bare Co(0001) surface, surface Co atom (bonded to 9 Co, and to F of the adsorbate; level with the adsorbate-free surface's top heavy atom; one of 6 alike) beside the adsorbed product of the step WF5* → WF4* + F* (earlier: WF6 dissociates at its bond to F), adsorbed at a surface density of 1.19 × 10¹⁴ per cm² by RPBE ΔSCF on r²SCAN+rVV10 geometries (remark: its lab check passed, but had no case like this; its calibration, in a metal, may not carry over; the product may have lower forms; about the mean of a spin-split line) → Co 2p3/2 BE (vs. E_F, one-point calibration to experiment) 778.09 eV